DFT results

PBE gives a sheet of Ga6TeSe3S2 (remark: doubtful) a valence band maximum below the vacuum level of 5.97 eV.
rev-vdW-DF2 predicts that an ultrathin sheet of GeSb$_{2}$Se$_{4}$ (-1% in-plane uniaxial strain perpendicular to the shortest lattice vector) (remark: doubtful) has a valence band maximum below the vacuum level of 5.02 eV.
PBEsol gives an ultrathin sheet of Cd$_{3}$Pb$_{2}$SiCl$_{18}$ (in the unit cell of Zn$_{3}$Pb$_{2}$SiCl$_{18}$) a valence band maximum below the vacuum level of 7.56 eV.
r2SCAN+rVV10 gives an ultrathin sheet of CdNiCl$_{4}$ a valence band maximum below the vacuum level of 7.67 eV.
HSE06@PBE gives an ultrathin sheet of CdTeMoO$_{6}$ a valence band maximum below the vacuum level of 8.65 eV.
HSE06 predicts that a sheet of CrOCl (+2.4% biaxial strain in its plane) has a valence band maximum below the vacuum level of 7.80 eV.
PBEsol gives an ultrathin sheet of germanium carbide (uniaxial strain of -0.8% parallel to the shortest primitive vector) a valence band maximum below the vacuum level of 4.92 eV.
HSE06@PBE gives an ultrathin sheet of gallium(II) sulfide (biaxial strain ε$_{∥}$ = -1.5%) a valence band maximum below the vacuum level of 6.88 eV.